DFT results

Formula, Space group, System, Functional, "Spectral width of the emission at T = 300 K (h⁺ capture, initial q = -1) [eV]"
Y6SeO12, R-3, H interstitial, r²SCAN with HSE06 band edges, 0.55